1. single Al adatom at an A-type step on Al(111) with 50% Sb in the edge row, at every other site: r2SCAN+rVV10 (remark: the adatom is metastable, as it's lower once it enters or rearranges the surface; the added element's arrangement is assumed) energy at the lower step edge relative to the terrace -0.548 eV
2. single Nb atom adsorbed at the B step edge (triangular microfacet) of Pd(111): RPBE (remark: the adatom is metastable, as it's lower once it enters or rearranges the surface; the slab's magnetism may be an artefact) energy at the lower step edge relative to the terrace -1.341 eV
3. a single Sn adatom at an A step (with a square microfacet) of Ru(0001): RPBE energy at the lower step edge relative to the terrace -0.893 eV
4. single Cu adatom at a square-microfacet (A-type) step on the Hf(0001) surface: DFT (PBEsol) energy at the lower step edge relative to the terrace -0.502 eV
5. single Al adatom at a square-microfacet (A-type) step on the Zn(0001) surface: RPBE (remark: the adatom is metastable, as it's lower once it enters or rearranges the surface) energy at the lower step edge relative to the terrace -0.721 eV
6. single Pt adatom at a close-packed step on the Rh(100) surface: DFT (PBEsol) energy at the lower step edge relative to the terrace -0.433 eV
7. single Hf atom adsorbed at the B step edge (triangular microfacet) of Ir(111): DFT (PBEsol) energy at the lower step edge relative to the terrace -1.018 eV
8. single Al adatom at a close-packed step on the Ag(100) surface: RPBE energy at the lower step edge relative to the terrace -0.255 eV
9. a single Pd adatom at an A step (with a square microfacet) of Ti(0001): DFT (PBEsol) energy at the lower step edge relative to the terrace -0.382 eV
10. a single Nb adatom at a close-packed step of fcc Co(100): r2SCAN+rVV10 (remark: the adatom is metastable, as it's lower once it enters or rearranges the surface) energy at the lower step edge relative to the terrace -0.828 eV
11. single Ir atom adsorbed at the B step edge (triangular microfacet) of Re(0001): r2SCAN+rVV10 energy at the lower step edge relative to the terrace -0.792 eV
12. single Zn adatom at a close-packed step on the W(110) surface: RPBE energy at the lower step edge relative to the terrace -0.439 eV
13. single Zn adatom at a close-packed step on the V(110) surface: r2SCAN+rVV10 (remark: the program warned about an electronic state) energy at the lower step edge relative to the terrace -0.146 eV
14. single Sb adatom at a close-packed step on the Au(100) surface: RPBE energy at the lower step edge relative to the terrace 0.163 eV
15. single Zn adatom at a square-microfacet (A-type) step on the Cu(111) surface: DFT (PBEsol) energy at the lower step edge relative to the terrace -0.554 eV
16. single Fe adatom at a square-microfacet (A-type) step on the Os(0001) surface: DFT (PBEsol) energy at the lower step edge relative to the terrace -1.182 eV